First-principles data

r2SCAN+rVV10 gives hexagonal lanthanum nickel telluride (La2Ni2Te) (P63/mmc) a theoretical density of 7.03 g/cm^3, an energy relative to competing phases of 35 meV atom⁻¹, an E_coh of 5.02 eV atom⁻¹ and a density of states at the Fermi energy of 0.81 per eV per atom.